Computed values

crystal  space group  system  theory  remark  result
baddeleyite (ZrO2)  -  technetium substitutional on zirconium, charge +2, spin 1/2, about C1 symmetry, nucleus: O with 1 Tc at 1.99 Å and 3 Zr at 2.24 to 2.44 Å, 1.99 Å from the atom with the most spin  HSE06 hybrid DFT  -  isotropic ¹⁷O hyperfine coupling a -2.42 MHz; axial ¹⁷O hyperfine coupling b (A∥ = a + 2b) -9.87 MHz; quadrupole coupling eQVzz/h of ¹⁷O -5.48 MHz; field-gradient asymmetry η 0.28; net spin on the atom (in its Voronoi cell) 0.041 electrons; net p spin on the atom (in its PAW sphere) 0.025 electrons
theta-Al2O3  -  complex of a nitrogen substitutional on oxygen and interstitial hydrogen, charge -1, spin 1/2, on the O site with 3 Al at a mean 1.83 Å, about Cs symmetry, nucleus: O with 4 Al at 1.84 to 2.00 Å, 2.38 Å from the atom with the most spin, mean of 2 alike  r2SCAN on HSE06 geometries  this charge is never the stable one; in a test radical the isotropic part was over 25% off the all-electron value  isotropic ¹⁷O hyperfine coupling a -56.6 MHz; axial ¹⁷O hyperfine coupling b (A∥ = a + 2b) -4.00 MHz
monoclinic HfO2  P21/c  complex of a lanthanum substitutional on hafnium and a niobium substitutional on hafnium, charge +1, spin 1/2, about C1 symmetry, nucleus: O with 2 Hf at 2.04 to 2.09 Å, 1 O at 2.09 Å and 1 La at 2.35 Å, 2.09 Å from the atom with the most spin  r2SCAN on HSE06 geometries  in a test radical the isotropic part was over 25% off the all-electron value  isotropic ¹⁷O hyperfine coupling a -77.5 MHz; axial ¹⁷O hyperfine coupling b (A∥ = a + 2b) -74.2 MHz
HfZrO4  Pc  La on Zr's site next to W on Hf's site, polar orthorhombic phase, Hf and Zr in alternate (001) planes, charge -1, spin 1, about C1 symmetry, nucleus: O with 1 W at 2.10 Å, 2 Zr at 2.15 to 2.32 Å and 1 Hf at 2.21 Å, 2.1 Å from the atom with the most spin  HSE06 hybrid DFT  -  isotropic ¹⁷O hyperfine coupling a 1.20 MHz; axial ¹⁷O hyperfine coupling b (A∥ = a + 2b) 1.87 MHz; quadrupole coupling eQVzz/h of ¹⁷O -1.64 MHz; field-gradient asymmetry η 0.87; net spin on the atom (in its Voronoi cell) 0.058 electrons; net p spin on the atom (in its PAW sphere) 0.012 electrons
Hf1 O4 Si1  I41/amd  complex of an yttrium substitutional on hafnium and an yttrium substitutional on hafnium, charge 0, spin 1, about C2h symmetry, nucleus: O with 1 Si at 1.68 Å and 2 Y at 2.35 to 2.45 Å, with the most spin, mean of 2 alike  DD-PBE0 on HSE06 geometries  -  isotropic ¹⁷O hyperfine coupling a -22.5 MHz; axial ¹⁷O hyperfine coupling b (A∥ = a + 2b) -60.2 MHz; quadrupole coupling eQVzz/h of ¹⁷O -13.8 MHz; net spin on the atom (in its Voronoi cell) 0.801 electrons
quartz-type GeO2  -  complex of an aluminum substitutional on germanium and a fluorine substitutional on oxygen, charge -1, spin 1/2, about C1 symmetry, nucleus: O with 2 Ge at 1.73 to 1.79 Å, 1.79 Å from the atom with the most spin, the higher in isotropic coupling's size of 2 such  PBEsol on HSE06 geometries  this charge is never the stable one  isotropic ¹⁷O hyperfine coupling a -91.5 MHz; axial ¹⁷O hyperfine coupling b (A∥ = a + 2b) -20.9 MHz; quadrupole coupling eQVzz/h of ¹⁷O -6.42 MHz; net spin on the atom (in its Voronoi cell) 0.135 electrons
low quartz (SiO2)  -  complex of a zirconium substitutional on silicon and interstitial lithium, charge 0, spin 1/2, about C2 symmetry, nucleus: O with 2 Si at 1.61 Å, 3.39 Å from the atom with the most spin, mean of 2 alike  DD-PBE0 on HSE06 geometries  -  isotropic ¹⁷O hyperfine coupling a -14.8 MHz; axial ¹⁷O hyperfine coupling b (A∥ = a + 2b) -1.03 MHz; quadrupole coupling eQVzz/h of ¹⁷O -5.61 MHz; net spin on the atom (in its Voronoi cell) 0.025 electrons
beta-Ga2O3  -  complex of an aluminum substitutional on gallium and an iron substitutional on gallium, charge 0, spin 5/2, on the Ga site with 6 O at a mean 2.00 Å and the Ga site with 6 O at a mean 2.00 Å, about C1 symmetry, nucleus: O with 1 Ga at 1.84 Å, 1 Al at 1.89 Å and 1 Fe at 1.96 Å, 1.96 Å from the atom with the most spin  PBEsol on HSE06 geometries  -  isotropic ¹⁷O hyperfine coupling a -12.6 MHz; axial ¹⁷O hyperfine coupling b (A∥ = a + 2b) -2.18 MHz; quadrupole coupling eQVzz/h of ¹⁷O 3.45 MHz; net spin on the atom (in its Voronoi cell) 0.182 electrons